crystal & space group & system & functional & remark & result \\
\hline
NaAgH2F4 & #12 & - & DFT-PBEsol & - & lattice parameter along the a axis 9.508 Å; b lattice parameter 3.496 Å; c-axis lattice parameter 6.336 Å; ρ_calc 3.369 g/cm^3; average nearest-neighbour interatomic distance 1.448 Å; conventional unit-cell parameter β 102.2 deg \\
Zr3TaC4 & #221 & hafnium substitutional on zirconium (Hf_Zr), substituted fraction x = 1/12 & DFT-PBE & - & mean density of states in a window of roughly ±0.4 eV centred on EF 0.231 states/eV per atom \\
rocksalt AgCl & #225 & (001) slab, 14.0 Å slab & DFT (LDA) & doubtful: it includes the strain energy of another functional's geometry & surface energy γ 0.4 J/m^2 \\
Hf2Ti3NbN6 & C2/m & C substituting for N (next to 3 Hf and 3 Ti), 8.33% C & DFT-PBEsol & doubtful: the cells may differ in a second way, such as a distortion that only some of them made, so their differences needn't come from the stated change & mean density of states in a window of roughly ±0.4 eV centred on EF 0.377 states/eV per atom \\